When a neutral Al vacancy in Y3AuAl3Si2 (P31m) (54-atom cell, from the pure elements) is calculated with DFT (PBEsol), the energy of formation is 0.98 eV. We ran DFT (r2SCAN) on a neutral As vacancy (site 2 of 6) in In$_{2}$GaAl$_{3}$As$_{6}$ (P3m1) (36-atom cell, chemical potentials of the pure elements) (remark: doubtful) and found that its energy of formation is 2.59 eV. We ran optB88-vdW on a neutral Nb vacancy (site 1 of 4) in TaNb$_{7}$As$_{3}$P$_{5}$ (C2) (32-atom cell, chemical potentials of the pure elements) (remark: doubtful: it includes the strain energy of another functional's geometry) and found that its energy of formation is 3.73 eV. We ran DFT (r2SCAN) on a neutral Mg-on-Hf antisite in MgHfO$_{3}$ (magnesium hafnate) (R$\bar{3}$) (70-atom cell, chemical potentials of the pure elements) (remark: doubtful) and found that its energy of formation is 8.16 eV. We ran DFT (PBEsol) on a neutral Ca vacancy in CaCu$_{2}$P$_{2}$ (I4/mmm) (25-atom cell, chemical potentials of the pure elements) and found that its energy of formation is 2.28 eV. We ran DFT (r2SCAN) on a neutral Te vacancy (3-fold site) in Ag$_{2}$Te$_{2}$Se (P$\bar{1}$) (30-atom cell, chemical potentials of the pure elements) (remark: doubtful: it includes the strain energy of another functional's geometry) and found that its energy of formation is 0.40 eV. We ran SevenNet-l3i5 (machine-learned potential) on a neutral Sr-on-Ba antisite in Ba$_{2}$SrAu$_{6}$ (P$\bar{3}$1m) (27-atom cell, chemical potentials of the pure elements) and found that its energy of formation is 0.04 eV. When a neutral Se vacancy (site 3 of 4) in ordered Hf$_{0.75}$Ti$_{0.25}$Se$_{2}$ (P$\bar{3}$m1) (36-atom cell, chemical potentials of the pure elements) is calculated with r2SCAN+D3(BJ), the energy of formation is 2.21 eV. We ran PET-OMAD-S (machine-learned potential) on a neutral Sr vacancy in BaSrPdAg (F$\bar{4}$3m) (32-atom cell, chemical potentials of the pure elements) and found that its energy of formation is 1.61 eV. We ran TM on a neutral Zn-on-La antisite in CaLa$_{2}$Zn$_{3}$ (P4/mmm) (24-atom cell, chemical potentials of the pure elements) (remark: doubtful: it includes the strain energy of another functional's geometry) and found that its energy of formation is 1.01 eV. We ran hybrid DFT (HSE06) on a neutral In-on-Sb antisite (site 3 of 5) in InSb$_{5}$Te$_{9}$ (P3m1) (45-atom cell, chemical potentials of the pure elements) (remark: doubtful: it includes the strain energy of another functional's geometry) and found that its energy of formation is -0.58 eV. We ran DFT (r2SCAN) on a neutral Al vacancy (site 2 of 3) in GaAl3N4 (P-1) (32-atom cell, from the pure elements) and found that its energy of formation is 8.01 eV. We ran DFT (PBEsol) on a neutral As vacancy in NaCl-type uranium monoarsenide (32-atom cell, As-rich growth conditions) and found that its energy of formation is 4.28 eV. When a neutral Mg-on-Pt antisite (site 5 of 5) in Mg$_{3}$ScPt$_{12}$ (P4/mmm) (32-atom cell, chemical potentials of the pure elements) is calculated with WC (remark: doubtful: it includes the strain energy of another functional's geometry), the energy of formation is -1.04 eV. We ran MS2 on a neutral Ti vacancy in TiZrCN (R3m) (28-atom cell, chemical potentials of the pure elements) (remark: doubtful: it includes the strain energy of another functional's geometry) and found that its energy of formation is 5.94 eV. When a neutral Mo vacancy (next to 4 Mo and 4 Nb) in Nb$_{7}$Mo$_{5}$ (Cmmm) (24-atom cell, Mo-rich growth conditions) is calculated with DFT (PBEsol), the energy of formation is 3.72 eV. When a neutral Mo vacancy (site 2 of 4) in Mo7Ag (C2/m) (32-atom cell, Ag-rich) is calculated with DFT (PBEsol), the energy of formation is 2.37 eV. When a neutral Mg vacancy in Mg$_{2}$TiIn$_{3}$S$_{8}$ (R$\bar{3}$m) (28-atom cell, chemical potentials of the pure elements) is calculated with DFT (r2SCAN), the energy of formation is 3.21 eV. When a neutral Ca-on-Ru antisite in Ca$_{2}$RuZn$_{3}$ (R$\bar{3}$m) (24-atom cell, chemical potentials of the pure elements) is calculated with DFT (LDA) (remark: doubtful: it includes the strain energy of another functional's geometry), the energy of formation is 1.10 eV. When a neutral Na vacancy (site 2 of 2) in Na$_{2}$TlInS$_{4}$ (P2/m) (32-atom cell, chemical potentials of the pure elements) is calculated with hybrid DFT (HSE06) (remark: doubtful: it includes the strain energy of another functional's geometry), the energy of formation is 3.59 eV. We ran PBEsol+D3 on a neutral Se vacancy (next to 2 Al and 1 P) in AlPSe$_{3}$ (C2/m) (30-atom cell, chemical potentials of the pure elements) (remark: doubtful: it includes the strain energy of another functional's geometry) and found that its energy of formation is 2.25 eV. When a neutral Sc vacancy (next to 3 As and 3 Sb) in Sc$_{6}$Sb$_{2}$As$_{3}$Te (C2/m) (36-atom cell, chemical potentials of the pure elements) is calculated with hybrid DFT (HSE06) (remark: doubtful: it includes the strain energy of another functional's geometry), the energy of formation is 3.88 eV. When a neutral Mg vacancy (site 3 of 3) in Mg7Sb (P-6m2) (48-atom cell, Mg-rich) is calculated with r2SCAN+D3(BJ) (remark: doubtful: it includes the strain energy of another functional's geometry), the energy of formation is 0.73 eV. We ran PBEsol+D3 on a neutral Ga vacancy in Na$_{2}$Ga$_{2}$SSe$_{3}$ (C2) (48-atom cell, chemical potentials of the pure elements) (remark: doubtful: it includes the strain energy of another functional's geometry) and found that its energy of formation is 3.67 eV. When a neutral Te vacancy (next to 3 Cd and 1 Zn) in Cd$_{2}$SnZn$_{2}$Te$_{5}$ (Cm) (30-atom cell, chemical potentials of the pure elements) is calculated with hybrid DFT (HSE06), the energy of formation is 2.69 eV. When a neutral Zr-on-Hf antisite in HfZr$_{2}$MoN$_{4}$ (P3m1) (32-atom cell, chemical potentials of the pure elements) is calculated with PET-OMat-S (machine-learned potential), the energy of formation is -0.02 eV. We ran DFT (PBEsol) on a neutral N vacancy (site 1 of 6) in Hf$_{3}$Zr$_{4}$CN$_{6}$ (P1) (28-atom cell, chemical potentials of the pure elements) and found that its energy of formation is 3.37 eV. When a neutral Hf vacancy in HfSnS$_{4}$ (P$\bar{3}$m1) (36-atom cell, chemical potentials of the pure elements) is calculated with vdW-DF2 (remark: doubtful: it includes the strain energy of another functional's geometry), the energy of formation is 7.34 eV. We ran DFT (PBEsol) on a neutral Cu-on-Ce antisite in cerium copper silicide CeCu2Si2 (I4/mmm) (25-atom supercell, referenced to the pure elements) and found that its energy of formation is 4.16 eV. When a neutral Sb vacancy (4-fold site) in CePdSb$_{2}$ (P4/nmm) (32-atom cell, chemical potentials of the pure elements) is calculated with MACE-MPA-0 (machine-learned potential), the energy of formation is 2.18 eV. We ran OFR2 on a neutral Al-on-Ru antisite in RuCuAl$_{4}$ (I4/mmm) (24-atom cell, chemical potentials of the pure elements) (remark: doubtful: it includes the strain energy of another functional's geometry) and found that its energy of formation is 2.61 eV. When a neutral Al vacancy (next to 3 Co) in CoCuAl$_{3}$ (R3m) (35-atom cell, chemical potentials of the pure elements) is calculated with DFT (r2SCAN) (remark: doubtful), the energy of formation is 1.27 eV.